Computed values

1. gas-phase reaction YBr → Y + Br: PBE0-D3(BJ) initial-state Y-Br bond length for the ligand that is lost 2.537 angstrom, summed Wiberg-Mayer bond order to the departing ligand 1.16, relaxed force constant of the breaking bond 173 N/m, q_Bader(leaving ligand) in the reactant -0.71 e, D_e (frozen fragment geometries) 453 kJ mol⁻¹